{"compound": "clean (111) surface of copper in comparison with amorphous SiO2 bearing 4.1 OH per square nanometer", "system": "initial uptake of tris(tert-butoxy)(hydroxy)silane with no inhibitor, gas-phase precursor at a pressure of 10 Pa", "method": "transition-state theory on optB88-vdW//r2SCAN+rVV10 (no better than guessing on published processes)", "remark": "r2SCAN+rVV10 missed its lab check on sticking probabilities; first steps on ideal surfaces, not a film's selectivity; one patch of a glass that a learned potential made; the limits are for a further step that takes 1 s or no time; the slab has a lower form; this approach missed its lab check on selectivity", "lower bound on log10 of the ratio of uptake rates, Cu(111) to SiO2, at 250 °C": -2.3, "lower bound on log10 of the ratio of uptake rates, Cu(111) to SiO2, at 350 °C": 0.0, "upper limit of log10 of the uptake rate on Cu(111) over that on SiO2 at 250 °C": 1.6, "upper limit of log10 of the uptake rate on Cu(111) over that on SiO2 at 350 °C": 1.8}